| crystal | symmetry | system | functional | remark | formation energy [eV] |
|---|---|---|---|---|---|
| PdGaF6 | P-1 | neutral Ga vacancy, 32-atom cell, from the pure elements | SOGGA | doubtful: it includes the strain energy of another functional's geometry | 7.16 |
| YPb2SbO6 | C2/m | neutral V_Sb, 40-atom cell, from the pure elements | r2SCAN | doubtful | 10.93 |
| Nb2RuSi2 | C2/m | neutral H_i, 30-atom cell, from the pure elements | r²SCAN+rVV10 | - | -0.36 |
| ordered In1.5Ga1.5Se4 | R-3m | neutral Ga_Se (next to 1 Ga and 3 In), 28-atom cell, from the pure elements | r2SCAN | - | 1.57 |
| Ti2Rh | Cmcm | neutral Rh vacancy, 36-atom cell, Ti-rich | r2SCAN | - | 0.92 |
| In4Ga3As2Sb5 | P1 | neutral In_As (next to 4 Ga and 2 In), 28-atom cell, from the pure elements | HSE06 | doubtful: it includes the strain energy of another functional's geometry | 0.17 |
| InAl2N2As | Cm | neutral V_Al (site 1 of 4), 36-atom cell, from the pure elements | r2SCAN | doubtful: a label or description may not fit the structure that was computed | 3.08 |
| MgRuAs | Pnma | neutral Mg-on-Ru antisite, 24-atom cell, from the pure elements | HSE06 | doubtful: it includes the strain energy of another functional's geometry | 1.02 |
| CaLa4Te5 | I4/m | neutral C_i, 30-atom cell, from the pure elements | SOGGA | doubtful: it includes the strain energy of another functional's geometry | 1.41 |
| MgV4O10 | P-1 | neutral Vac_V (6-fold site), 30-atom cell, from the pure elements | PBEsol | - | 7.13 |
| ordered NbW0.5Mo0.5 | P4/mmm | neutral V_Nb, 32-atom cell, from the pure elements | rev-vdW-DF2 | doubtful: it includes the strain energy of another functional's geometry | 4.70 |
| HfGe2SiO8 | C2/m | neutral V_O (next to 2 Ge and 1 Si), 24-atom cell, from the pure elements | HSE06 | doubtful | 4.40 |
| orthorhombic Ga2Se3 | Imm2 | neutral Ga vacancy, 45-atom cell, Se-rich | r2SCAN | - | 1.86 |
| ZrRuCoGa | F-43m | neutral V_Ga, 32-atom cell, from the pure elements | HSE06 | doubtful: it includes the strain energy of another functional's geometry | 5.42 |
| Zr2Sn3S5Se5 | P3m1 | neutral V_Se (site 1 of 5), 45-atom cell, from the pure elements | LDA | doubtful: it includes the strain energy of another functional's geometry | 1.33 |
| Cs2ThBr5I | I4mm | neutral I-on-Br antisite (5-fold site), 36-atom cell, from the pure elements | r2SCAN | - | 0.60 |